First-principles data

| Compound | Symmetry | Case | Functional | Result |
|---|---|---|---|---|
| Co4Pt3 | I4/mmm, no. 139 | - | PBEsol+DMFT | long-time d-shell moment in the paramagnet (maximum over sites) 1.254 μB; largest equal-time local magnetic moment of any d shell 1.785 μB; m*/m_band 3.066 |
| Hf2RuGe2 | P4/mbm, no. 127 | - | PBEsol+DMFT | long-time d-shell moment in the paramagnet (maximum over sites) 0.060 μB; largest equal-time local magnetic moment of any d shell 1.479 μB; m*/m_band 1.050 |
| CrPt | P4/mmm, no. 123 | ε_[001] = -1%, uniaxial | PBEsol+DMFT | long-time d-shell moment in the paramagnet (maximum over sites) 2.066 μB; largest equal-time local magnetic moment of any d shell 2.839 μB |
| PdAu6Ga | I4/mmm | - | PBEsol+DMFT | long-time d-shell moment in the paramagnet (maximum over sites) 0.012 μB; largest equal-time local magnetic moment of any d shell 0.659 μB; m*/m_band 1.004 |